Q: What does mBJ give for triclinic Al2Cd2GeN6Si (space group P1, #1)?
A: The conduction-band effective mass is 0.33 m_e.

Task: estimate the r2SCAN meta-GGA result for hexagonal MoN6Nb2Zr3 (space group P-6m2, #187).
Answer: phonon-induced electrical resistivity parallel to the basal plane at room temperature 65.59 μΩ·cm, c-axis resistivity due to electron-phonon scattering at room temperature 103.8 μΩ·cm, electron-phonon coupling strength λ 0.747 and electronic MFP λe (T = 300 K) 3.304 nm

Task: estimate the SCAN result for cubic AgAlCuPt (space group F-43m, #216) (remark: doubtful: it includes the strain energy of another functional's geometry).
Answer: formation enthalpy -0.39 eV/atom

Q: What does DFT-LDA give for MgLaCu2 (space group Fm-3m) (+1.2% biaxial strain in the (111) plane)?
A: The mean atomic volume is 19.0 A^3/atom.